Computed values

- Ru5CoNi2 intermetallic [I4/mmm, tetragonal]: DFT (r2SCAN) length of lattice vector a 5.232 angstrom, c-axis lattice parameter 7.349 angstrom, ρ_calc 11.25 g cm⁻³, ⟨dNN⟩ 2.607 angstrom, shortest Ni nearest-neighbour distance 2.607 angstrom, longest Ni–neighbour distance in the first coordination sphere 2.616 angstrom